Computed values

Task: estimate the DFT-PBE result for B2Nb2SO7 in Cm (under biaxial strain of -1% in the (010) plane).
Answer: electron effective mass m* 2.13 m₀

Task: estimate the DFT-PBEsol result for PbLi2GeS4 in I-4 (under biaxial strain of -1% in the (001) plane).
Answer: electron effective mass m* 0.89 m₀

Task: estimate the DFT-PBE result for Hg3MgGe2Se8 in C2 (under biaxial strain of -0.8% in the (001) plane).
Answer: electron effective mass m* 0.09 m₀

Task: estimate the DFT-PBEsol result for Li2H6SeSO10 in P1.
Answer: electron effective mass m* 0.89 m₀

Task: estimate the RPBE+D3 result for GaBP2 in P-4m2.
Answer: electron effective mass m* 0.26 m₀

Task: estimate the DFT-PBE result for the lead zinc sulfide PbZn4S5 in I-4m2.
Answer: electron effective mass m* 0.72 m₀

Q: What does TPSS give for the tin magnesium oxide SnMgO2 in P2_1/m?
A: The electron effective mass m* is 0.64 m₀.

Task: estimate the DFT (LDA) result for GaIn4P4As in Imm2.
Answer: electron effective mass m* 0.03 m₀